We ran GGA-PBEsol on tetragonal MgNi2FeN [P4/mmm] (remark: without LO-TO splitting) and found that its highest optical phonon frequency at Γ is 656 cm-1.

When orthorhombic Ga3AgSc2 [Pmm2] (P = 16 GPa) is calculated with r²SCAN (remark: without LO-TO splitting), the highest optical phonon frequency at Γ is 305 cm-1.

When Fe7Mn [Im-3m] is calculated with SevenNet-0 (machine-learned potential) (remark: without LO-TO splitting), the highest optical phonon frequency at Γ is 208 cm-1.

We ran r²SCAN on monoclinic Ga3InN3Sb [Pm] (remark: without LO-TO splitting) and found that its highest optical phonon frequency at Γ is 719 cm-1.